First-principles data

Crystal	Symmetry	Method	Result
AlCuTeSe	Cc	r2SCAN+rVV10	density ρ 5.12 g/cm3; E_compound − E_competing phases 15 meV atom⁻¹; cohesive energy 3.81 eV/atom
Er5Ge3N	P63/mcm	r²SCAN	density ρ 9.47 g/cm3; E_compound − E_competing phases 12 meV atom⁻¹; total density of states (TDOS) at E_F 0.10 per eV per atom